{"compound": "otherwise Cl-covered Si(001)-2×1", "system": "band of the Se-H stretch of SeH bonded to Si (one mode per cell) at the reacting site after the step H2Se(g) → SeH* + H* (at the two atoms of one dimer (bare Si and bare Si)), 2.4 nm² cell", "method": "rev-vdW-DF2", "remark": "not checked against measurements; the product may have lower forms", "surface-normal component of the infrared intensity per cell [km/mol]": 0.1}
{"compound": "α-cristobalite SiO₂(101) with a single-silanol density of 4.9 nm⁻²", "system": "band of the Si-O stretch of OH bonded to Si (mixed with the bend of OH bonded to Si; motion of the slab's own bonds; the lower in wavenumber of 2 such; one mode per cell) at the reacting site after the step O-H* + MoOCl4 → O-MoOCl3* + HCl, 1.6 nm² cell", "method": "rev-vdW-DF2", "remark": "not checked against measurements; the product may have lower forms; less sure, as it couples to atoms that were held", "surface-normal component of the infrared intensity per cell [km/mol]": 18}